Simulation summary

r²SCAN on r²SCAN+rVV10 geometries run on freestanding (001)-oriented ZrO2 thin film 6 cation layers thick, cut from the ferroelectric orthorhombic Pca2_1 phase, polar axis along c, uptake of 3 H2O per face per 27 Å² cell, face polarity as cut (remark: not checked against measurements; the film left that phase as it relaxed, and what it became depends on the search) finished: surface excess energy per unit area relative to the parent crystal and gaseous H2O at 0 K, averaged over both sides = -0.530 J/m^2, energy measured from the monoclinic (P21/c) bulk and a reservoir of free H2O at 0 K = -97.3 meV per cation
LDA on r²SCAN+rVV10 geometries run on a free-standing (112) film of 8 cation layers cut from tetragonal (P42/nmc) HfO2, indexed on a 3.6 × 3.6 × 5.2 Å cell, in-plane lattice relaxed, with areas as cut, bare (remark: not checked against measurements; the film left that phase as it relaxed, and what it became depends on the search) finished: surface excess energy per unit area relative to the parent crystal, averaged over both sides = 1.405 J/m^2, relative energy with the bulk monoclinic (P21/c) phase set to zero = 513.1 meV per cation, magnitude of the vacuum-level offset between the two faces = 0.01 eV